According to DFT-HSE06, V_O-H_i in monoclinic gallium(III) oxide (on O bonded to 4 Ga at 2.01 Å on average, magnetization 0 μB per cell at charge +3 and 1 μB per cell at charge +2, not the lowest-energy form at charge +2) (remark: one charge is never the lowest (negative U); the pair isn't bound at some charges; the host also self-traps holes; such energies were too low in their lab check) has a vertical emission energy if radiative (hole capture at charge +2) of 2.50 eV. According to r2SCAN with HSE06 band edges, a Si_In center in ordered In0.125Al0.875N (space group Cm) (ordered alloy, chemical potentials referenced to the elemental phases) (remark: not checked against measurements) has a formation energy with Fermi level in mid gap of -3.63 eV and a most stable charge with Fermi level in mid gap of 1 e. According to HSE06 on r2SCAN+rVV10 geometries, layered hexagonal (held flat) Al0.83Sc0.17N with Gd on 16.7% of the cation sites (stress-free, one quasi-random Al32Sc8Gd8N48 cell) (remark: this method missed its lab check; 4f levels left out) has a calculated band gap (counting any defect levels) of 2.41 eV. According to ωB97M-V/SMD//B3LYP-D4 with 12 explicit outer waters, aqueous-phase [CdF(OH)(H2O)3] (TBP geometry, singlet) has a total intrinsic atomic orbital charge on the outer waters of -0.03 e.